DFT results

DD-PBE0 on HSE06 geometries run on wurtzite GaN (P63mc), As_N-Ca_Ga, charge 0, spin 1/2, about C3v symmetry, nucleus: Ga with 4 N at 1.96 to 1.97 Å, 3.12 Å from the atom with the most spin finished: ⁶⁹Ga quadrupole coupling constant = 1.27 MHz, Voronoi spin population of the atom = 0.003 electrons